## Co3Ag (space group P-6m2), Zn substituting for Ag, 1 in 9
PBEsol results
density of states within about 0.4 eV of the Fermi energy: 0.971 states/eV per atom
spin polarisation near the Fermi level: -54.04 %
total spin moment per cell: 41.52 Bohr magnetons
maximum spin magnetic moment on a single atom: 1.633 Bohr magnetons